La2SbH3 (P-3m1, #164)
functional: r2SCAN
magnetic moment per atom: 0.00 μB per atom

Ag3BrCl2 (P-3m1, #164)
functional: r2SCAN, of the electrons alone
n: 2.186
optical birefringence: 0.014

TiGeSb (P4/nmm, #129)
functional: PBEsol
square-wire resistivity ρ (w = 8 nm, T = 300 K): 34.3 uOhm cm

CuGeI3 (P6_322, #182)
functional: HSE06
computed smallest valence-to-conduction band separation at the same k-point: 2.06 eV

full-Heusler DyPd2Pb
functional: r2SCAN
remark: 4f moments left out
magnetic moment per atom: 0.00 μB per atom

KTh2Se4S2 (Immm)
functional: r2SCAN+rVV10
volume per atom: 27.3 Å^3/atom

Sr2SnI6 (R-3m, #166)
functional: r2SCAN+rVV10
volume per atom: 43.7 Å^3/atom

Li4Ni5Al9 (P-3m1, #164)
functional: PBEsol
mass per unit volume: 4.24 g/cm³
density of states at the Fermi energy: 0.28 per eV per atom

Li7Cu4Si4 (P-43m, #215)
functional: r2SCAN
formation energy from the elements: -0.23 eV/atom

NaLiI2 (Pmn2_1, #31)
functional: r2SCAN
high-frequency dielectric constant ε_∞: 2.86
min. optical phonon freq. (Γ point): 17 1/cm
highest zone-centre phonon wavenumber with the longitudinal-optical (LO) correction: 299 1/cm
mean infrared-active phonon frequency: 78 1/cm

La3Ir2C2Br2 (Immm)
functional: r2SCAN+rVV10, from the Fermi surface
average Drude plasma frequency: 4.12 eV

Hg3SiS2F6 (P-3m1, #164)
functional: an independent-particle absorption spectrum (r2SCAN+rVV10, shifted to HSE06's gap)
birefringence at 589 nm: 0.178
refractive index at 589 nm: 2.01
computed absorption onset relative to the band gap: 0.42 eV

Lu2(CN2)Cl4 (C2/m, #12)
functional: r2SCAN+D4
volume per atom: 25.9 Å^3/atom

AuSiP (R3m, #160)
functional: HSE06, on the structure from r2SCAN+rVV10, of the electrons alone, at long wavelengths
HSE06 refractive index: 3.382
birefringence Δn calculated with HSE06: 0.056

CsPa2S6 (P4/mmm, #123)
functional: r2SCAN+rVV10
magnetic moment per atom: 0.00 μB per atom

Cs2LiInCl6 (Fm-3m, #225)
functional: time-dependent LDA
main peak position of the TDDFT energy-loss function: 21.4 eV